First-principles data

hafnon (HfO4Si), Er_Si
functional: r²SCAN
remark: this charge state isn't settled
dNN(Er–O) at q = -1: 1.99 Å
displacement of Er from the lattice site in charge state -1: 0.01 Å

YAG (Y3Al5O12) (Ia-3d), Er on Al's site, on the 16a site with 6 O neighbours at a mean 1.92 Å
functional: r²SCAN
remark: this charge state isn't settled
dNN(Er–O) at q = +1: 2.15 Å
displacement of Er from the lattice site in charge state +1: 0.05 Å